Computed values

SiO2(0001) (α-quartz, 9.7 geminal silanols/nm²), C atom (in C12H33HfN4; bonded to 3 H and C; C-C 1.53 Å; one of 3 alike) of reacted Hf(NEtMe)4 (turned into C12H33HfN4 (with H from the slab, on O)), surface coverage 0.70 nm⁻² / PBEsol ΔSCF on r2SCAN+rVV10 geometries (remark: not checked against measurements; other products may be lower) / core-level C 1s binding-energy shift (relative to C bonded to 3 H and C in gaseous Hf(NEtMe)4) -0.07 eV